Tl4PbPu3O12 [Im-3m]
functional: r²SCAN+U
energy above hull: 178 meV/atom
density: 9.79 g/cm³

Ba6Au5As [Immm, No. 71]
functional: r2SCAN
formation energy: -0.87 eV per atom

La2Ru2Al3 [C2/m, No. 12]
functional: r2SCAN
shear modulus: 34.3 GPa
Young's modulus: 91.8 GPa
Poisson ratio: 0.34
density: 6.40 g/cm³
hydrostatic bulk modulus: 92.5 GPa
universal anisotropy index: 2.4

La2YAg [P4mm, No. 99]
functional: r2SCAN
magnetic moment: 0.00 μB per atom

Zr4GeSi3 [Pm]
functional: r2SCAN
electrons per atom (filled shells, Si 3p): 2.9
band centre from the Fermi level (filled shells, Si 3p): -3.70 eV

SnBi [I-4m2]
functional: r²SCAN+rVV10
states at the Fermi level: 0.53 per eV per atom

Ca4NiGa3 [Pmm2, No. 25]
functional: r2SCAN
permittivity at 633 nm (ε1): -6.3
permittivity at 633 nm (ε2): 13

Ta2VIr [P4_2/mmc, No. 131]
functional: r2SCAN
plasma frequency: 3.61 eV
rms Fermi velocity: 4.23 ×10⁵ m/s
resistivity times mean free path: 16.9 ×10⁻¹⁶ Ω m²
lowest plasma frequency: 3.56 eV
highest plasma frequency: 3.63 eV
resistivity times mean free path along best axis: 16.8 ×10⁻¹⁶ Ω m²

Rb2LaDySe4 [P2/m, No. 10]
functional: r²SCAN+rVV10
nearest neighbours (Dy–Se): 2.89 Å
nearest neighbours (La–Se): 3.00 Å
nearest neighbours (Rb–Se): 3.39 Å

Cs2UCl6 [P-3m1]
functional: HSE06
sizes of the largest moments within atomic spheres (U): 1.87 μB

Ta2CrMn [Fm-3m]
functional: r2SCAN
states at the Fermi level per eV per atom of its element (Ta 5d): 0.27
states at the Fermi level per eV per atom of its element (Cr 3d): 0.91
states at the Fermi level per eV per atom of its element (Mn 3d): 0.53

ordered Cs0.5Rb0.5BeBr3 [C2/c, No. 15]
functional: r²SCAN+rVV10
electron mass (at 13° from [10−1]): 0.40 m_e
electron mass (across that direction): 0.45 m_e

YAgSnTe3 [Cmcm]
functional: r²SCAN+SOC
valence spin splitting: 0.00 meV
valence spin splitting coefficient α: 0.00 eV Å
conduction spin splitting: 0.00 meV
conduction spin splitting coefficient α: 0.00 eV Å

NiGeTeO6 [P-31c, No. 163]
functional: r²SCAN+U
mean spins with what they induce (Ni): 2 μB

Ca3Pd4Ge4 [Immm, No. 71]
functional: r2SCAN
interband ε2 (0.5 eV): 47
interband ε2 (0.75 eV): 50
interband ε2 (1 eV): 30
interband ε2 (1.25 eV): 25
interband ε2 (1.5 eV): 18
interband ε2 (2 eV): 9.1

SmRu2 [Fd-3m]
functional: r2SCAN
reflectance (450 nm): 66 %
reflectance (550 nm): 70 %
reflectance (633 nm): 75 %
reflectance (650 nm): 74 %